With DFT (r2SCAN), we obtain for CaIrPdSi2 (I-4m2) a shear modulus of 61.0 GPa, a Young's modulus of 158 GPa, a Poisson ratio of 0.29, a density of 7.74 g/cm³, a hydrostatic bulk modulus of 127 GPa and a universal anisotropy index of 0.29.

With DFT (r2SCAN), we obtain for ZrHf3N4 (P63/mmc) a shear modulus of 174 GPa, a Young's modulus of 430 GPa, a Poisson ratio of 0.24, a density of 12.1 g/cm³, a hydrostatic bulk modulus of 272 GPa and a universal anisotropy index of 0.03.

Calculations on Ca3SeF3 (R-3) with DFT (r2SCAN) yield a shear modulus of 34.2 GPa, a Young's modulus of 85.6 GPa, a Poisson ratio of 0.25, a density of 3.17 g/cm³, a hydrostatic bulk modulus of 57.4 GPa and a universal anisotropy index of 0.10.

With r2SCAN+rVV10, we obtain for Au2O7Se2 (Pba2) a shear modulus of 17.5 GPa, a Young's modulus of 46.2 GPa, a Poisson ratio of 0.32, a density of 7.03 g/cm³, a hydrostatic bulk modulus of 36.6 GPa and a universal anisotropy index of 4.6.

Calculations on Pt2BaS4 (P21/m) with DFT (r2SCAN) yield a shear modulus of 23.3 GPa, a Young's modulus of 61.3 GPa, a Poisson ratio of 0.32, a density of 6.87 g/cm³, a hydrostatic bulk modulus of 53.2 GPa and a universal anisotropy index of 0.86.

With DFT (r2SCAN), we obtain for RuMnNbSi (F-43m) a shear modulus of 125 GPa, a Young's modulus of 323 GPa, a Poisson ratio of 0.30, a density of 8.65 g/cm³, a hydrostatic bulk modulus of 263 GPa and a universal anisotropy index of 0.06.

Calculations on Y2GeSe4 (Fd-3m) with r2SCAN+rVV10 yield a shear modulus of 9.1 GPa, a Young's modulus of 25.8 GPa, a Poisson ratio of 0.42, a density of 4.67 g/cm³, a hydrostatic bulk modulus of 51.9 GPa and a universal anisotropy index of 0.00.

As measured, SiS2 (Ibam) has a density of 2 g/cm³. With r2SCAN+rVV10, we obtain for orthorhombic SiS2 a shear modulus of 8.0 GPa, a Young's modulus of 20.8 GPa, a Poisson ratio of 0.30, a density of 2.10 g/cm³, a hydrostatic bulk modulus of 12.0 GPa and a universal anisotropy index of 24.

Calculations on Zr6CoAs2 (P-62m) with DFT (r2SCAN) yield a shear modulus of 71.1 GPa, a Young's modulus of 181 GPa, a Poisson ratio of 0.27, a density of 7.21 g/cm³, a hydrostatic bulk modulus of 131 GPa and a universal anisotropy index of 0.13.

With r2SCAN+rVV10, we obtain for ZnC6H2O4N2·2H2O (P-1) a shear modulus of 15.3 GPa, a Young's modulus of 39.7 GPa, a Poisson ratio of 0.30, a density of 2.32 g/cm³, a hydrostatic bulk modulus of 19.1 GPa and a universal anisotropy index of 6.5.

Calculations on FrICl6 (R-3m) with r2SCAN+rVV10 yield a shear modulus of 5.7 GPa, a Young's modulus of 15.1 GPa, a Poisson ratio of 0.32, a density of 3.67 g/cm³, a hydrostatic bulk modulus of 13.7 GPa and a universal anisotropy index of 2.3.

With DFT (r2SCAN), we obtain for CuPt2SrSi2 (P-3m1) a shear modulus of 35.1 GPa, a Young's modulus of 95.2 GPa, a Poisson ratio of 0.36, a density of 9.10 g/cm³, a hydrostatic bulk modulus of 106 GPa and a universal anisotropy index of 3.2.